First-principles data

Within the study of adsorption in the RPA (on RPBE's orbitals and structures), the (130) surface of MgPd2Si (Cmcm) is found to have an E(top) − E(best other site) for H in the RPA of 0.20 eV.